DFT results

KRbHfCl6 (F-43m) by HSE (remark: doubtful: it includes the strain energy of another functional's geometry) → energy of mixing ΔE_mix (reference states: Rb2HfCl6 and K2HfCl6, both in space group Fm-3m) 0.739 meV atom⁻¹